Calculated properties

compound  symmetry  case  method  remark  result
4H-carborundum  -  P in an interstitial position, 4H phase, 1 × 10^20 cm^-3 of defects with charge +1, ignoring scattering by free carriers, mean over crystal directions  r2SCAN + T-matrix and Boltzmann transport  this method missed its lab check on dopants that give free carriers; the defect's scattering is probably a little low  κ$_{lat}$ at 300 K with defect-induced IFC changes alone (defect mass set to zero) 169 W m-1 K-1
diamond cubic elemental silicon  Fd$\bar{3}$m, #227  N on a lattice site, q = -1, N relaxed off-site, no electron–phonon scattering  HSE06 (partly with r2SCAN force constants) + T-matrix and Boltzmann transport  the same calculation in r2SCAN missed its lab check on dopants that give free carriers; from a small supercell, whose images affect the defect strongly  κ$_{L}$ at 300 K with 1 × 10¹⁷ defects/cm³ 173 W m-1 K-1; κ$_{lat}$(300 K) at a defect concentration of 1×10¹⁸ cm⁻³ 168 W m-1 K-1; lattice heat conductivity for 1 × 10¹⁹ defects per cubic centimeter at 300 K 138 W m-1 K-1; phonon thermal conductivity at 300 K and a defect density of 1 × 10²⁰ cm⁻³ 72.8 W m-1 K-1